Computed values

Formula & Space group & Case & Theory & Cell volume per atom [A^3/atom] \\
\hline
LuCu$_{4}$Al$_{8}$ intermetallic & No. 139 & - & PBEsol & 14.7 \\
copper scandium indium oxide (Cu$_{2}$ScInO$_{4}$) & No. 166 & - & r2SCAN & 13.2 \\
Pb3Hg4Se2Te5 & R3m & - & r2SCAN & 38.5 \\
K$_{7}$Li$_{5}$Sb$_{4}$O$_{16}$ & No. 3 & - & r2SCAN & 14.4 \\
Ba2ZnAl & Imm2 & -2.25% biaxial strain in the (100) plane & HSE06 & 32.1 \\
VPtSSe$_{3}$ & No. 156 & - & rVV10 & 21.1 \\
WCo2Zn & P4/mmm & -0.8% biaxial strain in the (001) plane & r2SCAN & 12.1 \\
GaBSbAs & No. 25 & - & r2SCAN & 20.6 \\
Hg$_{3}$Cd$_{3}$SSe$_{5}$ & No. 156 & - & HSE06 & 28.7 \\
KBe$_{4}$As$_{2}$P & No. 12 & - & SevenNet-0 (machine-learned potential) & 16.9 \\
ε-TeI$_{4}$ & - & +1.2% biaxial strain in the (001) plane & SevenNet-0+D3(BJ) (machine-learned potential) & 41.4 \\
Cr$_{3}$W$_{6}$Ta$_{2}$ intermetallic & No. 12 & - & r2SCAN & 15.2 \\